First-principles data

Within MGGAC, ZrSnSi$_2$O$_8$ (I-4, #82) (1:1 superlattice) is found to have an E$_{onset}$ (α = 10 μm⁻¹) of 4.883 eV, a reflectance (589 nm) of 10.69 %, a real part of the complex refractive index at 589 nm of 1.971, a 589 nm extinction coefficient of 0.000, a real part of the complex refractive index at 193 nm of 2.227 and a 193 nm extinction coefficient of 0.295.
Within SevenNet-0 (machine-learned potential), Ca$_2$Ni$_3$CuSiGe (P3m1, #156) (2:2 superlattice) is found to have a heat of formation of -0.46 eV/atom.
Within r²SCAN, CoPdMnNi (P3m1, #156) (3:3 superlattice) (remark: doubtful) is found to have a cell volume per atom of 12.8 A^3/atom.
Within revTPSS, InAl$_2$NAs$_2$ (P3m1, #156) is found to have a heat of formation of -0.29 eV/atom.
LaCoGeP (P4/nmm) was studied in PBEsol, where its heat of formation equals -0.82 eV/atom.
Ba$_2$H$_2$O$_2$BrCl (P3m1, #156) (2:2 superlattice) was studied in MACE-MPA-0 (machine-learned potential), where its cell volume per atom equals 23.9 A^3/atom.
Ti2CuAl3 (P-6m2) was studied in r²SCAN, where its heat of formation equals -0.39 eV/atom.
MgZnC$_2$N$_4$ (R-3m, #166) (2:2 superlattice) was studied in HSE06 (remark: doubtful), where its direction-averaged hole mass m$_h$ (harmonic mean) equals 1.698 m_0.
Within AM05, MgAuB$_4$ (P6/mmm, #191) (1:1 superlattice) is found to have a cell volume per atom of 9.9 A^3/atom.
Within PET-OMat-S (machine-learned potential), MnAg$_4$ZnAl$_2$ (P4/mmm, #123) is found to have a cell volume per atom of 16.3 A^3/atom.
TiCu$_2$Al (P4/mmm, #123) was studied in SCAN, where its magnetic moment equals 0.24 Bohr magnetons per atom.
Within PBEsol, TiNbIr$_2$SiGe (P3m1, #156) (1:1 superlattice) is found to have a polycrystalline shear modulus in the Voigt-Reuss-Hill approximation of 100.9 GPa, an isotropic Young's modulus in the Voigt–Reuss–Hill (VRH) scheme of 264.9 GPa, an ω$_{max}$(Γ) of the simulation cell of 350.4 1/cm, a polycrystalline Poisson's ratio ν (Hill average) of 0.312, a longitudinal sound speed in the polycrystalline material of 5.594 km/s and a transverse acoustic velocity v$_T$ in polycrystalline form of 2.923 km/s.